First-principles data

La3CrAl3Ge2 (space group P-62m); SevenNet-l3i5 (machine-learned potential) (remark: without LO-TO splitting); maximum zone-center phonon frequency (no LO-TO splitting): 234 cm⁻¹
Cu1 Ge2 Mn1 Sr1 (space group #119); PBEsol (remark: without LO-TO splitting); maximum zone-center phonon frequency (no LO-TO splitting): 250 cm⁻¹
Ta2 V1 W3 (space group #123); PET-OMat-S (machine-learned potential) (remark: without LO-TO splitting); maximum zone-center phonon frequency (no LO-TO splitting): 289 cm⁻¹
Al1 Ir2 Sr1 Ta1 (space group #119); PET-OMat-S (machine-learned potential) (remark: without LO-TO splitting); maximum zone-center phonon frequency (no LO-TO splitting): 295 cm⁻¹
In2 Rh2 Sn1 (space group #127); PBEsol (remark: without LO-TO splitting); maximum zone-center phonon frequency (no LO-TO splitting): 204 cm⁻¹
Fe2Ni (space group Pnma); EAM (force field) (remark: doubtful: it relaxed to a cell whose proportions differ from the given one's by over 8%; without LO-TO splitting); maximum zone-center phonon frequency (no LO-TO splitting): 426 cm⁻¹
LuCuIn (space group P-62m); MACE-MPA-0 (machine-learned potential) (remark: without LO-TO splitting); maximum zone-center phonon frequency (no LO-TO splitting): 176 cm⁻¹
Ge2 Nb1 Si2 W1 (space group #12); SevenNet-l3i5 (machine-learned potential) (remark: without LO-TO splitting); maximum zone-center phonon frequency (no LO-TO splitting): 386 cm⁻¹
O2 Sr1 Zn1 (space group #166); MACE-MPA-0+D3(BJ) (machine-learned potential) (remark: without LO-TO splitting); maximum zone-center phonon frequency (no LO-TO splitting): 736 cm⁻¹
Ag1 Co2 Ni1 (space group #139); PET-OMat-S (machine-learned potential) (remark: without LO-TO splitting); maximum zone-center phonon frequency (no LO-TO splitting): 244 cm⁻¹
ScAuCuGa (space group F-43m); PET-OMAD-S (machine-learned potential) (remark: without LO-TO splitting); maximum zone-center phonon frequency (no LO-TO splitting): 229 cm⁻¹
Nb3WMo6 (space group P21/m); PBEsol (remark: without LO-TO splitting); maximum zone-center phonon frequency (no LO-TO splitting): 263 cm⁻¹
Al4 La1 Nb2 (space group #139); PET-MAD-S 1.6 (machine-learned potential) (remark: without LO-TO splitting); maximum zone-center phonon frequency (no LO-TO splitting): 322 cm⁻¹
Al3 Cu4 (space group #160); PET-OMat-S (machine-learned potential) (remark: without LO-TO splitting); maximum zone-center phonon frequency (no LO-TO splitting): 357 cm⁻¹
Al2 Ir1 La1 (space group #160); PBEsol (remark: without LO-TO splitting); maximum zone-center phonon frequency (no LO-TO splitting): 364 cm⁻¹
Au1 Cd1 Cs2 O1 (space group #11); SevenNet-0 (machine-learned potential) (remark: doubtful: it relaxed to a cell whose proportions differ from the given one's by over 8%; without LO-TO splitting); maximum zone-center phonon frequency (no LO-TO splitting): 363 cm⁻¹